Simulation summary

Within DFT (r2SCAN), BiSb$_{3}$Se$_{2}$Te$_{4}$ (space group Cm, no. 8) (remark: doubtful: it includes the strain energy of another functional's geometry) is found to have a ΔE$_{f}$ of -0.2 eV atom⁻¹.